Simulation summary

Calculations on Rh2CuSn [P4/mmm] with r²SCAN yield a number of electrons in occupied 5p states per Sn atom of 2.6 and a normalized first moment of the occupied Sn 5p projected density of states about E_F of -4.48 eV.
Calculations on orthorhombic Pt2NiRb2Se4 [Fmmm, no. 69] with r²SCAN+rVV10 yield an energy separation between the two highest valence bands of 0.31 eV.
Calculations on rhombohedral CuIr8Y3 [R3m, no. 160] with r²SCAN yield a worst-axis resistivity scaling figure of merit ρ_0 × λ of 17.1 ×10⁻¹⁶ Ω m².
With r²SCAN, we obtain for orthorhombic SnAuMg3 [Pmma, no. 51] a real permittivity ε′ at 633 nm of -13 and an absorptive part ε_2 of the complex permittivity for 633 nm light of 30.
With r²SCAN+U shifted to the HSE06 gap, we obtain for monoclinic CrCa2SbO6 [P21/m, no. 11] a direct absorption onset at α = 1 μm⁻¹ of 3.96 eV, a theoretical absorption threshold measured from the band-gap energy of 0.54 eV, a direct absorption onset at α = 10 μm⁻¹ of 5.08 eV, an optical absorption coefficient for vertical transitions at a wavelength of 589 nm of 0.00 per μm and an ideal solar cell efficiency for a 0.5 μm thick absorber with direct absorption only of 0.3 %.
Calculations on monoclinic Pd3RhGe4 [Pm, no. 6] with r²SCAN yield a real permittivity ε′ at 633 nm of 5.3 and an absorptive part ε_2 of the complex permittivity for 633 nm light of 21.
Calculations on orthorhombic AuK2P [Cmcm, no. 63] with HSE yield a theoretical lowest direct bandgap of 1.49 eV, a bandgap calculated with spin–orbit coupling (SOC) of 1.40 eV and a theoretical minimum direct band gap with spin-orbit coupling of 1.40 eV.
Calculations on Hf2GaBi3 [P-4m2] with r²SCAN yield an average volume per atom of 24 A^3/atom.
Calculations on orthorhombic Ga2Ag3Mg [Cmmm, no. 65] with r²SCAN yield an average Bader charge of Mg of 1.59 e, an average Bader charge of Ag of -0.44 e and an average Bader charge of Ga of -0.13 e.
With r²SCAN, we obtain for orthorhombic ZnCu3La3 [Cmcm, no. 63] a Drude plasma frequency of 2.62 eV, a v_F,rms of 2.56 ×10⁵ m/s, a figure of merit ρ_0λ of 19.6 ×10⁻¹⁶ Ω m², a smallest intraband plasma frequency of 2.47 eV, a max. plasma freq. of 2.79 eV and a ρλ product along the best axis of 18.3 ×10⁻¹⁶ Ω m².
With r²SCAN, we obtain for tetragonal MgLaPH2 [P4mm, no. 99] an average volume of lanthanum atoms by Bader partitioning of 22.1 Å3, an average volume of magnesium atoms by Bader partitioning of 6.3 Å3, an average volume of phosphorus atoms by Bader partitioning of 33.6 Å3 and an average volume of hydrogen atoms by Bader partitioning of 12.4 Å3.
With r²SCAN, we obtain for CuAg8Ga2 [C2/m] a Drude plasma frequency of 6.98 eV, a v_F,rms of 10.9 ×10⁵ m/s, a figure of merit ρ_0λ of 11.4 ×10⁻¹⁶ Ω m², a smallest intraband plasma frequency of 6.66 eV, a max. plasma freq. of 7.14 eV and a ρλ product along the best axis of 11.0 ×10⁻¹⁶ Ω m².